crystal & space group & method & result \\
\hline
MnCrY$_{2}$Si$_{2}$C & Cm & DFT-r2SCAN & mean Bader basin volume (Y) 14.9 Å³; mean Bader basin volume (Cr) 12.6 Å³; mean Bader basin volume (Mn) 13.4 Å³; mean Bader basin volume (Si) 22.4 Å³; mean Bader basin volume (C) 15.1 Å³ \\
Ni$_{2}$Ac$_{2}$I & P$\bar{6}$m2 & r2SCAN+rVV10 & mean Bader basin volume (Ac) 28.9 Å³; mean Bader basin volume (Ni) 19.2 Å³; mean Bader basin volume (I) 43.8 Å³ \\
Hg2Co2SF6 & Fd-3m & r2SCAN+U & mean Bader basin volume (Hg) 19.2 Å³; mean Bader basin volume (Co) 9.5 Å³; mean Bader basin volume (S) 19.8 Å³; mean Bader basin volume (F) 13.5 Å³ \\
Al$_{4}$PtNi$_{3}$ & P4/mmm & DFT-r2SCAN & mean Bader basin volume (Ni) 17.8 Å³; mean Bader basin volume (Pt) 23.0 Å³; mean Bader basin volume (Al) 5.7 Å³ \\